CsCdFe<sub>2</sub>Cl<sub>8</sub> (P-1) by r2SCAN+U+rVV10 -> electron mass parallel to the a-axis 9.7 m₀
CuAlP2Se6 (R3) by r2SCAN+rVV10 -> V<sub>zz</sub> at the Cu nucleus 4.35 ×10²¹ V/m², η<sub>Q</sub>(Cu) 0.00, abs(C<sub>Q</sub>) for Cu 23.1 MHz, frequency of the uppermost Cu NQR line 11.6 MHz, V<sub>zz</sub> at the Al nucleus -0.18 ×10²¹ V/m², η<sub>Q</sub>(Al) 0.00
Na<sub>2</sub>ScInS<sub>4</sub> (P2/m) by r2SCAN -> mean Bader effective charge Q<sub>B</sub> of Na 0.86 e, mean Bader effective charge Q<sub>B</sub> of Sc 1.91 e, mean Bader effective charge Q<sub>B</sub> of In 1.47 e, mean Bader effective charge Q<sub>B</sub> of S -1.28 e
CoMnPa2O8 (I-4) by r2SCAN+U -> electron effective mass m<sub>n</sub>* (density of states) 4.4 m₀, CB effective density of states at 300 K 2.4e+20 cm^-3, E(next same-spin CB) − E(lowest CB) 0.11 eV, ΔE from CBM to opposite-spin CBM 1.79 eV, effective mass of a hole (m*<sub>h</sub>) 2.3 m₀, hole density-of-states effective mass 2.0 m₀